compound	space group	system	theory	result	expt.
Sn₃SeS₂	Pnma, orthorhombic	temperature: 900, bands: hse06, carriers: electrons, doping: 19	strained cells' levels (r2SCAN, without spin-orbit coupling)	electrons' deformation potential 2.3 eV	-
Be2SeS	R3m	temperature: 300	Boltzmann equation in PET-MAD, on a structure that the potential relaxed and DFT didn't	share of the lattice thermal conductivity that is tunnelling between modes at 300 K by the Boltzmann equation in a learned potential 0.22 %; share of the heat-carrying phonons' scattering that is by four-phonon collisions at 300 K by the Boltzmann equation in a learned potential 4.5 %; free path beyond which half of the heat is carried at 300 K by the Boltzmann equation in a learned potential 144.4 nm; lattice thermal conductivity along a at 300 K by the Boltzmann equation in a learned potential 83.89 W/(m K); lattice thermal conductivity along b at 300 K by the Boltzmann equation in a learned potential 83.89 W/(m K); lattice thermal conductivity along c at 300 K by the Boltzmann equation in a learned potential 54.23 W/(m K)	-
cotunnite-type ZrO2	Pnma	-	r2SCAN with independent particles and G0W0's gap	Abbe number 41.3; spread of the onset of absorption between polarisations 0.13 eV; electronic permittivity by independent particles 5.15; limiting solar efficiency of a film 500 nm thick 0.0 %; absorption coefficient at 230 nm 0.42 per μm	ZrO2 (phase not stated): electronic permittivity 4.8 (refractive index squared)
MnTi₂O₅	C2/c, monoclinic	-	DFT (r2SCAN)	largest atomic moment 4.07 μB; magnetisation 0.00 T; lead of parallel spins over the best other order -22 meV per magnetic atom	-
TiTaPt₄Zn₂	P4/mmm, tetragonal	(112) face	DFT (r2SCAN)	work function 4.8 eV	-
ZnZr₆Cl₁₂	R3̄, rhombohedral	-	DFT (r2SCAN)	net moment 0.0 μB/atom	-
C15 MgCu₂	-	wavelength: 800, thickness: 10	DFT-PBEsol	yellowness b* 9; chroma C* 9; share of sunlight that a flat surface absorbs 19 %; transmittance of daylight through a film 10 nm thick 38 %; width of the hyperbolic range of photon energy 0.00 eV; contrast of the reflectance between polarisations at 800 nm 0 points	-
ScPb₃	Pm3̄m, cubic	-	r2SCAN, from the Fermi surface	mean plasma frequency 6.58 eV	-
Mg₁₃GeO₁₂	R3̄m, rhombohedral	-	DFT (r2SCAN)	energy of formation -2.7 eV/atom	-
Zr₃Se₄	Cmmm, orthorhombic	-	DFT (r2SCAN)	energy of formation -1.5 eV/atom	-
As₄S₄	I4̄2m, tetragonal	-	r2SCAN+rVV10	energy of formation -0.1 eV/atom	AsS (realgar (α), P21/c): formation enthalpy -34.5 kJ/mol (298 K)
Cs₃GaS₃	C2/m, monoclinic	(101̄) face	DFT (r2SCAN)	surface energy 0.2 J/m2	-